Simulation summary

HSE06 on r2SCAN geometries predicts that an O atom (bonded to 1 In, 1 Ga and 2 Zn; 3.88 Å from the defect) at interstitial H (charge +1; as a hydroxyl; nearest metals In at 2.5 Å, Zn at 2.5 Å, Zn at 2.8 Å, In at 2.9 Å and In at 3.0 Å) in amorphous In-Ga-Zn oxide (In:Ga:Zn = 3:2:1) (remark: such values missed their lab check; a learned potential made the glass) has a ¹⁷O quadrupole coupling C_Q (eQV_zz/h) of -3.68 MHz.
LAK on r2SCAN geometries predicts that an O atom (bonded to 3 Ga; 3.74 Å from the defect) at interstitial H (charge +1; as a hydroxyl; nearest metals Ga at 2.3 Å, Ga at 2.5 Å, Ga at 2.6 Å, Ga at 2.7 Å and Ga at 2.9 Å) in a-InGaO (In:Ga = 1:5) (remark: such values missed their lab check; a learned potential made the glass) has a ¹⁷O quadrupole coupling C_Q (eQV_zz/h) of 3.02 MHz.
r2SCAN gives an O atom (bonded to 2 Ga and 1 Zn; 2.69 Å from the defect) at an O vacancy holding one H (charge -1; as H on metal; the missing O was bonded to 3 Ga; nearest metals Ga at 1.6 Å, Ga at 1.7 Å, Ga at 2.2 Å, Ga at 3.2 Å and Ga at 3.3 Å) in a-GaZnO (Ga:Zn = 5:1) (remark: such values missed their lab check; a learned potential made the glass; metals trap two of the electrons) a ¹⁷O quadrupole coupling C_Q (eQV_zz/h) of 6.58 MHz and a ηQ of 0.49.
LAK on r2SCAN geometries predicts that an O atom (bonded to 2 In and 1 Zn; 2.78 Å from the defect) at an O vacancy (charge +2; the missing O was bonded to 2 Ga and 2 Zn; nearest metals Ga at 2.1 Å, Zn at 2.2 Å, Zn at 2.5 Å, Ga at 2.6 Å and Ga at 3.4 Å) in amorphous In-Ga-Zn oxide (In:Ga:Zn = 1:2:1) (remark: such values missed their lab check; a learned potential made the glass) has a ¹⁷O quadrupole coupling C_Q (eQV_zz/h) of 4.74 MHz.
HSE06 on r2SCAN geometries gives an O atom (bonded to 2 In and 1 Zn; to 2 In and 2 Zn without the defect; 2.29 Å from the defect) at interstitial H (charge +1; as a hydroxyl; nearest metals Zn at 2.3 Å, Zn at 2.5 Å, In at 2.6 Å, In at 2.8 Å and In at 2.8 Å) in amorphous In-Ga-Zn oxide (In:Ga:Zn = 3:1:1) (remark: such values missed their lab check; a learned potential made the glass; includes a lasting rearrangement of the glass) a ¹⁷O quadrupole coupling C_Q (eQV_zz/h) of -5.16 MHz.
r2SCAN gives an O atom (bonded to 3 In and 1 Zn; 3.54 Å from the defect) at an O vacancy (charge 0; the missing O was bonded to 2 In, 1 Ga and 1 Zn; nearest metals Ga at 2.2 Å, Zn at 2.2 Å, In at 2.3 Å, In at 2.6 Å and In at 3.0 Å) in amorphous InGaZnO_x (In/Ga/Zn molar ratio 2/1/1) (remark: such values missed their lab check; a learned potential made the glass; includes a lasting rearrangement of the glass) a ¹⁷O quadrupole coupling C_Q (eQV_zz/h) of 1.92 MHz and a ηQ of 0.50.
LAK on r2SCAN geometries predicts that an O atom (bonded to 2 Ga and 2 Zn; 3.69 Å from the defect) at an O vacancy (charge 0; the missing O was bonded to 3 Ga; nearest metals Ga at 1.4 Å, Ga at 1.6 Å, Ga at 2.0 Å, Zn at 3.4 Å and Ga at 3.5 Å) in a-GaZnO (Ga:Zn = 2:1) (remark: such values missed their lab check; a learned potential made the glass) has a ¹⁷O quadrupole coupling C_Q (eQV_zz/h) of -3.88 MHz.
LAK on r2SCAN geometries gives an O atom (bonded to 2 In, 1 Ga and 1 Zn; 1.97 Å from the defect) at an O vacancy (charge +2; the missing O was bonded to 2 Ga and 1 Zn; nearest metals Zn at 2.0 Å, Ga at 2.4 Å, Ga at 3.0 Å, Zn at 3.5 Å and In at 3.6 Å) in amorphous InGaZnO_x (In/Ga/Zn molar ratio 1/4/1) (remark: such values missed their lab check; a learned potential made the glass) a ¹⁷O quadrupole coupling C_Q (eQV_zz/h) of 3.77 MHz.